Computed values

| compound | space group | method | mass per unit volume [g/cc] | energy relative to the most stable decomposition products [meV atom⁻¹] | cohesive energy [eV per atom] |
|---|---|---|---|---|---|
| ScNbSe4 | P2 | r2SCAN+rVV10 | 5.24 | 62 | 4.91 |